Calculated properties

vacuum-separated Hf0.5Zr0.5O2 (100) slab containing 6 cation planes and constructed from the antipolar orthorhombic structure (space group Pbca), indexed on a 10.0 × 5.2 × 5.1 Å cell, Hf and Zr in alternate planes, with 3 H2O taken up on each face per 27 Å² cell / r²SCAN+rVV10 (remark: not checked against measurements) / average Bader charge per cation in cation layer 1 from each surface, both sides averaged 2.68 e / average Bader charge per cation in cation layer 2 from each surface, both sides averaged 2.67 e / average Bader charge per cation in cation layer 3 from each surface, both sides averaged 2.67 e